First-principles data

beta-tridymite silica (#194) was studied in LDA, where its heat of formation equals -2.95 eV atom⁻¹. In experiments on SiO2 (low quartz (α-quartz), P3121), the formation enthalpy is -3.147 eV/atom (298 K).
Within PBE, the (010) face of NiPdSi₂ (#31) (10.9 Å thick layer) is found to have an average distance from each atom to its closest neighbor of 2.352 Å, a film thickness measured between the outermost atomic centers of 9.637 Å and a minimum interatomic distance of 2.272 Å.